compound, space group, case, method, result
Mo3O12V2, C2/c, element: V, PBEsol+U+V, mean linear-response U 6.89 eV; average metal–ligand intersite Hubbard V from linear response 1.78 eV; d-projected weight at the valence-band maximum (VBM) within PBEsol+U+V 39 %
TiGe2O6, P42/mnm, -, DD-r2SCANH with spin-orbit coupling, computed energy band gap 3.9 eV
Au9N10PdTa12, Pm, (001)-oriented surface, RPBE, "adsorption energy of atomic hydrogen at the GGA-RPBE level 0.26 eV; OH adsorption energy using the revised PBE functional of Hammer, Hansen and Nørskov 1.24 eV; DFT-RPBE adsorption energy of atomic hydrogen minus that of OH -0.99 eV"
NiO6SrTe, P312, -, r2SCAN+U, bulk modulus K 112 GPa
CdClF2Tl, P4mm, -, HSE06 hybrid DFT, computed energy band gap 3.7 eV
Ga2NiRh, Fm-3m, "(110)-oriented surface, slab: large", "learned potential, on a structure that it relaxed and DFT didn't", "carbon adsorption energy predicted by a machine-learning interatomic potential on a structure optimised by the potential rather than by DFT 3.37 eV; adsorption energy of CH3 predicted by a machine-learned interatomic potential on its own optimized structure, with no DFT optimization 0.99 eV; C adsorption energy minus CH3 adsorption energy from a machine-learned potential (geometry optimised with that potential, not DFT) 2.37 eV"
Hg2Zn2TeSe3, C2, -, HSE06 hybrid DFT, computed energy band gap 0.9 eV
Al2GeO5, P-1, interstitial F atom, "the study of a defect (r2SCAN, against HSE06's band edges)", mid-gap defect formation energy in the most favourable chemical-potential limit 4.75 eV; mid-gap formation enthalpy ΔHf of the F interstitial (Δμ_F = 0 relative to the element) 1.52 eV
C10O2Ta2Zr9, P-3m1, -, r2SCAN meta-GGA, net magnetic moment μ 0.0 μ_B/atom
Au2SiS3, Cmce, -, r2SCAN+rVV10, enthalpy of formation -0.3 eV per atom
Be2MgN2, P-3m1, -, "HSE06 with spin-orbit coupling where it matters, at 300 K", HSE06 hole DOS mass 1.84 m0
B3BeGaO7, C2/m, (131)-oriented surface, r2SCAN meta-GGA, surface energy per unit area 1.1 J/m²
AlGa7Li5NaSb2Te12, P1, -, "derived from HSE06, and from the study of doping limits (r2SCAN, against HSE06's band edges)", width of the Fermi-level window between the doping limits 0.62 eV
MnO6Pb2, P42/mnm, -, r2SCAN+U, enthalpy of formation -1.3 eV per atom
MoO6RhY, Pna21, -, r2SCAN meta-GGA, net magnetic moment μ 0.0 μ_B/atom
Hf9N8Te8, Pm, -, r2SCAN meta-GGA, bulk modulus K 67 GPa